Simulation summary

H2Ni10Pt9 (space group R-3m); r²SCAN (remark: the magnetic order is undecided); total magnetic moment per atom 0.3 μB/atom
BaSn3 (space group P63/mmc); r²SCAN; density 6.30 g/cc; E_compound − E_competing phases 30 meV/atom; D(EF) 0.40 per eV per atom
S32V17 (space group R3m); HSE06; calculated energy band gap 1.0 eV
FO5SSb (space group P21/c); r²SCAN+rVV10; electron density-of-states effective mass 0.96 m0; density of states effective mass of holes mdh 14.60 m0; minimum CB to CB+1 separation ΔE_min around the CBM 0.51 eV; minimum directional electron effective mass 0.63 m0; effective electron mass mn* in the direction of largest mass 1.54 m0; splitting between the spin-up and spin-down conduction band minima 0.00 eV
BaHfNaO6Sb (space group P42/mmc), (111) slab; r²SCAN (remark: may be polar); E_surf 1.5 J m⁻²
C2Li2 (space group Immm); r²SCAN+rVV10; total magnetic moment per atom 0.0 μB/atom
Ca2Hf7O16 (space group R-3); r²SCAN, quasi-harmonic to first order; r2SCAN-calculated average linear thermal expansivity at T = 300 K 7.4 10⁻⁶/K; average linear thermal expansion coefficient from 300 to 1000 K calculated with r2SCAN 8.6 10⁻⁶/K; Grüneisen γ (300 K, r²SCAN) 1.61; thermal pressure coefficient αK_T at 300 K calculated with r²SCAN 4.23 MPa/K
Dy14In2O25 (space group P1); HSE06 (remark: 4f levels left out); calculated minimum direct energy gap 4.86 eV; calculated Eg^SOC 4.76 eV
O4SiSn (space group Cc); r²SCAN; formation energy per atom -2.2 eV/atom
AcNO2Zr (space group Pnma); r²SCAN; formation energy per atom -3.0 eV/atom
InMg5Sb4 (space group P-3m1), interstitial H atom; r²SCAN; change in the cell's net magnetic moment due to a single hydrogen interstitial 0.00 μB
Cs2O10S3 (space group C2/c); HSE06; calculated energy band gap 7.2 eV
La2TbAu2As4 (space group C2/m), (001) surface; r²SCAN; E_surf 0.3 J m⁻²
FeNi12OsZn2 (space group P4/mmm); r²SCAN; atomic volume 11 Å³ per atom
LiO3Re (space group P2/c), (010) slab; r²SCAN; adsorption energy of intact NH3 (r²SCAN) -1.22 eV
pyrochlore Ca2O7Ru2; r²SCAN; largest atomic magnetic moment 1.37 μB; net magnetization 0.00 T; magnetic energy difference ΔE = E_other − EFM (lowest-energy other order) -134 meV per magnetic atom